First-principles data

According to PBEsol, GaAl2BP4 (R3m) (+2.4% biaxial strain in the (0001) plane, other dimensions held) (remark: doubtful) has a mean electronic dielectric constant ε_∞ of 9.940 and a direction-averaged n(0) of 3.153.